Simulation summary

compound	symmetry	system	theory	remark	result
Sn₂AsSe	R-3m, No. 166	-	HSE06	-	electronic density of states near the Fermi level (within about 0.2 eV) 0.454 states/eV per atom; mean Fermi velocity ⟨vF⟩ 7.505 10⁵ m/s
SrAg₂Sn₃	P6/mmm, No. 191	-	HSE06	-	electronic density of states near the Fermi level (within about 0.2 eV) 0.265 states/eV per atom; Hill-averaged shear modulus GH 17.43 GPa; Young's modulus E in the Hill approximation 47.10 GPa; elastic stiffness constant C11 91.44 GPa; elastic stiffness constant C12 33.58 GPa; elastic stiffness constant C13 28.07 GPa
Cu₄Zn₂Al	I4/mmm, No. 139	-	PBEsol	-	electronic density of states near the Fermi level (within about 0.2 eV) 0.268 states/eV per atom
B2 PdIn	-	uniaxial [111] strain of +2.25%	HSE06	-	electronic density of states near the Fermi level (within about 0.2 eV) 0.266 states/eV per atom; mean Fermi velocity ⟨vF⟩ 12.94 10⁵ m/s; strain energy 4.703 meV/atom; σ_uniaxial (tensile > 0) 2.809 GPa
ordered Sn₀.₅Ge₀.₂₅Si₀.₂₅	Fmm2, No. 42	-	LDA	-	electronic density of states near the Fermi level (within about 0.2 eV) 0.121 states/eV per atom
Zr₂NbIn	P4/mmm, No. 123	-	PBEsol	-	electronic density of states near the Fermi level (within about 0.2 eV) 0.979 states/eV per atom; mean Fermi velocity ⟨vF⟩ 3.491 10⁵ m/s; Hill-averaged shear modulus GH 45.80 GPa; Young's modulus E in the Hill approximation 121.3 GPa; elastic stiffness constant C11 166.4 GPa; elastic stiffness constant C12 101.2 GPa
Zr4Mo	I4/m	-	PBEsol	-	electronic density of states near the Fermi level (within about 0.2 eV) 1.236 states/eV per atom; Hill-averaged shear modulus GH 39.59 GPa; Young's modulus E in the Hill approximation 105.5 GPa; elastic stiffness constant C11 154.5 GPa; elastic stiffness constant C12 80.65 GPa; elastic stiffness constant C13 70.45 GPa
MgSn₄Se₅	R-3m, No. 166	(0001)-plane biaxial strain: +1%	SCAN+rVV10	-	electronic density of states near the Fermi level (within about 0.2 eV) 0.014 states/eV per atom; strain energy 1.094 meV/atom; mean in-plane stress σ∥ (positive = tensile) 0.731 GPa
MoAs	P-6m2, No. 187	uniaxial [0001] strain of -2%	optB86b-vdW	-	electronic density of states near the Fermi level (within about 0.2 eV) 0.500 states/eV per atom; mean Fermi velocity ⟨vF⟩ 5.019 10⁵ m/s; intraband plasma frequency ωp (isotropic average) 4.820 eV; ωp (basal plane) 4.603 eV; Drude ħω_p (c-axis component) 5.226 eV; bulk resistivity × MFP, directional mean 12.27 10⁻¹⁶ Ω m²
RhPt₂Zn₄	I4/mmm, No. 139	-	PBEsol	doubtful	electronic density of states near the Fermi level (within about 0.2 eV) 0.320 states/eV per atom
Sc₆Sn₂C	Fm-3m, No. 225	same cell size and shape as Sc₆Sn₂O	HSEsol	-	electronic density of states near the Fermi level (within about 0.2 eV) 0.802 states/eV per atom
TaNb₂MoP₄	P3m1, No. 156	-	PBEsol	-	electronic density of states near the Fermi level (within about 0.2 eV) 0.337 states/eV per atom; Hill-averaged shear modulus GH 133.4 GPa; Young's modulus E in the Hill approximation 330.7 GPa; elastic stiffness constant C11 313.3 GPa; elastic stiffness constant C12 113.4 GPa; elastic stiffness constant C13 166.1 GPa
BaLaCoS₄	I4mm, No. 107	-	PBEsol	-	electronic density of states near the Fermi level (within about 0.2 eV) 0.427 states/eV per atom; Hill-averaged shear modulus GH 28.16 GPa; Young's modulus E in the Hill approximation 73.97 GPa; elastic stiffness constant C11 116.0 GPa; elastic stiffness constant C12 54.58 GPa; elastic stiffness constant C13 43.28 GPa
Co₂PtPdSi₂	P4mm, No. 99	uniaxial [110] strain of +1.5%	r²SCAN	-	electronic density of states near the Fermi level (within about 0.2 eV) 0.680 states/eV per atom; strain energy 1.895 meV/atom; σ_uniaxial (tensile > 0) 3.364 GPa
Ta₂CrMn	P4/mmm, No. 123	-	BEEF-vdW	-	electronic density of states near the Fermi level (within about 0.2 eV) 0.773 states/eV per atom; mean Fermi velocity ⟨vF⟩ 3.731 10⁵ m/s
ZrIrAgIn	F-43m, No. 216	same cell size and shape as ZrIrCuIn	SCAN	-	electronic density of states near the Fermi level (within about 0.2 eV) 0.632 states/eV per atom; mean Fermi velocity ⟨vF⟩ 4.147 10⁵ m/s